{"formula": "CoPdNi₄", "sg": "#10", "xc": "DFT (r2SCAN)", "N(E) within ~0.4 eV of E_F [states/eV per atom]": 1.075, "spin polarization P close to the Fermi level [%]": -74.78, "Γ-point frequency of the computational cell's topmost phonon branch [cm^-1]": 286.8, "maximum site-projected spin moment [Bohr magnetons]": 2.114, "ΔE_mix vs. I4/mmm CoNi₂ and I4/mmm PdNi₂ [meV/atom]": 30.70}
{"formula": "zirconium germanate", "sg": "#65", "xc": "DFT (PBEsol)", "softest optical mode frequency at q = 0 (negative if unstable) [cm^-1]": 122.6, "one-third of the trace of the high-frequency dielectric tensor": 4.935, "directionally averaged long-wavelength refractive index": 2.221}
{"formula": "B5P2AsBiSb", "sg": "P1", "xc": "DFT (r2SCAN)", "one-third of the trace of the high-frequency dielectric tensor": 11.02, "directionally averaged long-wavelength refractive index": 3.320}
{"formula": "Nb₂PtNi", "sg": "#139", "xc": "PET-OMat-S (machine-learned potential)", "softest optical mode frequency at q = 0 (negative if unstable) [cm^-1]": 138.6}